Calculated properties

| Crystal | Symmetry | System | Functional | Remark | Result |
|---|---|---|---|---|---|
| interstitial O at the Σ27 35.4° asymmetric GB (1 -4 1)/(-11 -4 5) in fcc Ir | - | ML-potential energy ranking 3 of 123 (1 = lowest energy), solute loading 1.06 atoms per nm² | LAK + Landauer transport | the same calculation in r2SCAN missed its lab check on pure metals' clean boundaries; the solute changed the boundary's structure | RA_doped − RA_clean 0.003 fΩ m²; specific resistance 0.652 fΩ m²; electron reflection coefficient R (mean), (1 -4 1) side incidence 57.0 %; electron reflection coefficient R (mean), (-11 -4 5) side incidence 56.2 %; Landauer conductance per unit area 0.8686 ×10¹⁵ S/m² |
| amorphous In2O3 | - | O atom (bonded to 4 In at 2.10 to 2.27 Å), defect-free, quenched sample 5 | HSE06 on r²SCAN geometries | such values missed their lab check; a learned potential made the glass | oxygen-17 quadrupolar coupling C_Q 3.04 MHz |
| SiCl4* scission to SiCl3* + Cl* on Si-terminated PtSi (011) (axis convention b < a < c) precovered by 10.1 Pt nm⁻² | - | cell cross-section 1.58 nm^2 | r²SCAN+rVV10//rev-vdW-DF2 | not checked against measurements; the surface itself rearranges; an adsorbed state may be short-lived | ΔrE for separately adsorbed species -2.15 eV |
| amorphous In-Ga-Zn oxide (In:Ga:Zn = 3:1:2) | - | O atom (bonded to 2 In and 1 Ga; 2.97 Å from the defect) at interstitial H (charge -1; as H on metal; nearest metals Zn at 1.7 Å, In at 1.9 Å, In at 2.2 Å, In at 2.8 Å and In at 3.2 Å) | LAK on r²SCAN geometries | such values missed their lab check; a learned potential made the glass; usually not the lowest form at this charge | oxygen-17 quadrupolar coupling C_Q 3.74 MHz |
| slab of Si0.5Ge0.5(100)-(2×1) with one Cl at each end of every surface dimer | - | one impact of a neutral 50 eV Ar atom, perpendicular incidence, target point 0.1 Å from the highest Si, line 0.64 Å from Cl lying 1.9 Å above the top and 0.10 Å from Si lying at the top, substrate at 0 K, snapshot at the projectile's force maximum | r²SCAN molecular dynamics | one trajectory, not a mean | projectile force F_proj 54.5 eV/Å; rNN(projectile–Cl) 1.44 Å; projectile's kinetic energy 23.32 eV |
| HfOF2 in the amorphous phase | - | reaction Hf* + 4 F* + 4 HCOOH(g) → Hf vacancy + Hf(HCOO)4(g) + 4 HF(g) at a top Hf atom (originally bonded to 6 F), 1.39 nm^2 surface supercell | r²SCAN+rVV10 | this method missed its lab check on which materials etch; one site of one small amorphous model | ΔE_overall per atom removed 3.54 eV |
| zinc-blende GaP | F-43m | O on P's site next to a vacancy of Ga, charge -1, spin 1/2, about C1 symmetry, nucleus: P with 3 Ga at 2.33 to 2.37 Å, with the most spin | DD-PBE0 on HSE06 geometries | the isotropic part lacks core polarization | A_iso(³¹P) 454 MHz; dipolar ³¹P hyperfine coupling T (A∥ = A_iso + 2T) 121 MHz |
| the aqueous cleavage of the Y-O bond of YCl2(H2O)-OY(OH)2(H2O) (a cluster model of Y2O3) by HCl | - | 3 further explicit waters, etchant at 1 mol/L, its parts already together, a path on which the metal first binds the new group | ωB97M-V/SMD//B3LYP-D4 | this method missed its lab check; the metal has fewer neighbors than in many solids, so may react far more easily than its film; the metal may hold too few waters; ωB97M-V's barriers on metals are below measured ones; forms with a further bridge, which can be much lower, were left out | contribution of the gas-phase electronic energy to Δ‡G at T = 25 °C -51.0 kJ/mol; solvation contribution to the Gibbs free energy of activation (implicit solvent, 25 °C) 116.4 kJ/mol; contribution of the zero-point energy change to the free energy of activation at 25 °C -9.0 kJ/mol; ΔH‡_thermal (25 °C, excl. ZPE) 2.5 kJ/mol; -TΔS term in the Gibbs free energy barrier at 25 °C -6.9 kJ/mol |
| gas-phase abstraction reaction of GeH4 with NH2 to give GeH3 and NH3 | - | - | transition-state theory with Eckart tunneling on PW6B95-D3(BJ)//ωB97X-D3(BJ) | - | log10 of the high-pressure-limit rate constant (cm³ molecule⁻¹ s⁻¹) at 100 °C -12.0; log10 of the high-pressure-limit rate constant (cm³ molecule⁻¹ s⁻¹) at 200 °C -11.8; log10 of the high-pressure-limit rate constant (cm³ molecule⁻¹ s⁻¹) at 300 °C -11.6; log10 of the high-pressure-limit rate constant (cm³ molecule⁻¹ s⁻¹) at 400 °C -11.4 |
| NH2/OH/NH-terminated a-Si2N2O (1.7, 3.4 and 3.4 groups/nm², respectively) | - | etch step (*N)(*O)2Si(NH2) + HF(g) + NH3(g) → (*O)2SiF(NH2) + *NH + NH3(g) (HF breaking the Si-N back bond, with NH3 as the proton's relay), fourfold-coordinated Si, initially 1.63/1.64 Å from its O neighbors and 1.71/1.72 Å from its N neighbors, 1.72 Å bond dissociates, 1.18 nm² simulation cell | HSE06-D3(BJ)//r²SCAN+rVV10 | one patch of a glass that a learned potential made; one site of one small amorphous model; the surface is metastable, as it has a lower form | theoretical thin-slab energy gap before the reaction step, taking surface states into account 5.19 eV; vacuum-aligned HOMO level of the starting slab -6.25 eV; slab LUMO energy vs. vacuum before the reaction step -1.06 eV |
| wurtzite GaN | P63mc | F on N's site next to Mn on Ga's site, charge +2, spin 2, about Cs symmetry, nucleus: Ga with 4 N at 1.94 to 1.98 Å, 3.14 Å from the atom with the most spin, mean of 2 alike | PBEsol on HSE06 geometries | the isotropic part lacks core polarization | ⁶⁹Ga isotropic hyperfine coupling 18.7 MHz; ⁶⁹Ga anisotropic hyperfine parameter b (A∥ = a + 2b) 1.44 MHz |
| Si₂Ge≡Ge• centre near the SiO2/relaxed Si0.25Ge0.75(001) interface | - | 0.9 Å into the Si0.25Ge0.75 from interface 1, total charge 0, reaction: Ge• + HF → Ge-F + H | r²SCAN + harmonic transition-state theory | one path at one site in one model; the released atom ends up bonded, not free; an end point may not be fully relaxed; only H's modes are counted; no tunnelling; not checked against measurements | H/D KIE for the forward step at 125 °C 6.3; H/D KIE for the forward step at 400 °C 3.0 |
| gaseous PdCpH | - | name: (cyclopentadienyl)hydridopalladium | ωB97M-V without VV10//ωB97X-D3(BJ) | - | molecular dipole moment 1.18 D |
| monoclinic HfO2(-111), initially bare, with 0.8 HBr per nm² added | - | recoil ejection of Br from the surface, outermost Br atom with 3 Br-Hf bonds to the surface, 5.594 eV recoil along the outward surface normal, 1.31 nm² cell, 0 K, single trajectory | r²SCAN molecular dynamics | - | local magnetic moment in the atomic spheres of the Br at 14.8 fs 0.00 μB; local magnetic moment in the atomic spheres of the Br at 29.8 fs 0.00 μB; local magnetic moment in the atomic spheres of the Br at 44.8 fs 0.00 μB; local magnetic moment in the atomic spheres of the Br at 62.8 fs 0.00 μB; local magnetic moment in the atomic spheres of the Br at 80.8 fs 0.00 μB |
| TiAlN2 | I41/amd | Cl migration by the interstitial mechanism, at rest Cl takes a site of N and pushes that atom out, at the highest saddle for diffusion within the (001) plane, Cl next to 2 Al and 4 N and 3 Ti, host N displaced off the lattice sites | r2SCAN meta-GGA | - | Cl Bader charge -0.94 e; Cl Bader volume 14.2 Å3 |
| isolated Ga adatom on a 1T-PtS2 monolayer | - | - | DFT (PBEsol) | the same calculation in r2SCAN+rVV10 missed its lab check on metal adatoms | energy of adsorption from the free atom (negative for stable adsorption) -2.031 eV |